crystal; space group; system; functional; remark; result; measured
LuVN₂; P6₃/mmc; same cell size and shape as LuNbN₂; r2SCAN; -; "shear modulus (VRH average) 120.8 GPa; Hill Young's modulus EH 288.9 GPa; stiffness matrix element C11 320.9 GPa; stiffness matrix element C12 93.35 GPa; stiffness matrix element C13 38.49 GPa; stiffness matrix element C33 446.6 GPa"; -
MgHfYAg; P4mm; -; PBEsol; -; "density of electronic states g(E) within roughly 0.2 eV on either side of the Fermi level 1.030 states/eV per atom; Fermi-surface average of vF 2.704 10⁵ m/s"; -
Fe₃In; P6₃/mmc; moments aligned in the same direction; PBEsol; -; magnetic moment 1.66 μ_B/atom; -
Cd₂PbSe₂Te; P3m1; -; PBEsol; -; computed band gap 0.67 eV; -
Y₈C₂BiP₃; Amm2; -; BEEF-vdW; doubtful: it includes the strain energy of another functional's geometry; enthalpy of formation -0.76 eV per atom; -
U2Ni2In; P4/mbm; -; MACE-MPA-0 (machine-learned potential); -; enthalpy of formation -0.09 eV per atom; -
Ca₄BiSe₂Cl; I4/mmm; -; PBEsol; -; cell volume per atom 27.2 Å^3/atom; -
mercury selenide; P4₂/mnm; -; HSE06; -; computed band gap 0.00 eV; HgSe (F-43m): band gap 0.0 eV (zero-gap material)
SrLaZn2Si2; Pmma; -; PBEsol; -; cell volume per atom 22.3 Å^3/atom; -
HfTa₃W₄; P4/mmm; -; r2SCAN; -; "crystal density 17.60 g/cc; avg. NN distance rNN 2.806 Å; lattice parameter a 4.596 Å; c 6.507 Å; ⟨dNN⟩ (W site, 8-fold coordination) 2.816 Å"; -
Ta₈W; I4/mmm; sheared by +3.6% between the [100] and [001] axes; r2SCAN; -; "avg. NN distance rNN 2.788 Å; shortest Ta–X distance (X in the first shell) 2.773 Å; distance from tantalum to the furthest atom in its first coordination sphere 3.333 Å"; -
Ta₄RuCo₇; P2/m; (001) biaxial strain, ε = +2.4%; PBEsol; doubtful; E_strained − E_unstrained 17.23 meV per atom; -
lithium tin trichloride; Pm; -; SOGGA; -; effective mass of electrons 0.70 m0; -
CsMoSeO6; P312; -; r2SCAN; -; "crystal density 4.377 g/cc; avg. NN distance rNN 2.009 Å; lattice parameter a 5.148 Å; c 6.675 Å; ⟨dNN⟩ (Se site, 6-fold coordination) 1.867 Å"; -
Ba2C3; Pnnm; -; revTPSS; -; computed band gap 0.76 eV; -
Cr₄Al₁₁; P1̄; 4 GPa; PBEsol+DMFT; doubtful: the cells may differ in a second way, such as a distortion that only some of them made, so their differences needn't come from the stated change; "long-time d-shell moment in the paramagnet (maximum over sites) 0.569 μB; instantaneous d-shell moment (maximum over sites) 2.068 μB"; -
ordered Hg₀.₅Zn₀.₅Se; Cm; -; PBEsol; -; computed band gap 0.00 eV; -
ordered LuIn₀.₅Ga₀.₅CO; P3m1; -; r2SCAN; -; "direction-averaged hole mass mh (harmonic mean) 0.514 m0; shear modulus (VRH average) 86.70 GPa; Hill Young's modulus EH 219.2 GPa; stiffness matrix element C11 300.3 GPa; stiffness matrix element C12 77.83 GPa"; -
Sn₄SiCGe₄; P1; (001) biaxial strain, ε = +1%; r2SCAN; -; cell volume per atom 24.2 Å^3/atom; -
MgPd3Cu2; P-3m1; +1.5% biaxial strain in the (10-10) plane; PBEsol; -; computed band gap 0.00 eV; -
Sc₂InS; R3̄m; uniaxially strained by -1.5% along [11̄00]; LDA; -; computed band gap 0.00 eV; -
TaMo₃S₈; Imm2; -; rVV10; -; density of electronic states g(E) within roughly 0.4 eV on either side of the Fermi level 0.286 states/eV per atom; -
ZrMo₂SnSe₈; P2/m; -; r2SCAN+rVV10; -; cell volume per atom 23.2 Å^3/atom; -
monoclinic zirconia; -; -; HSE06; doubtful; effective mass of electrons 1.56 m0; -